DFT results

In the lab, ZnSe (F-43m) shows a band gap of 2.7 eV (p-type). hybrid DFT (HSE06) gives ZnSe in P63mc a calculated least direct gap of 2.49 eV.
DFT (r2SCAN) predicts that the (201) surface of Sc5Si4 in Cmce has a surface energy of 1.5 J/m².